Simulation summary

Q: What does r²SCAN on HSE06 geometries give for a Ti_{Al} center in AlN (charge 0, spin 1/2, about Cs symmetry, nucleus: N with 3 Al at 1.86 to 1.88 Å and 1 Ti at 2.00 Å, 2.0 Å from the atom with the most spin, mean of 2 alike) (remark: in a test radical the isotropic part was over 25% off the all-electron value)?
A: The isotropic part of the nitrogen-14 hyperfine tensor is -1.32 MHz and the ¹⁴N dipolar HFCC A_dip (A∥ = A_iso + 2A_dip) is 1.10 MHz.